compound & space group & functional & remark & highest Γ-point phonon frequency [cm-1] \\
\hline
La$_2$AgPb & Fm$\bar{3}$m, no. 225 & SG4 & without LO-TO splitting & 116 \\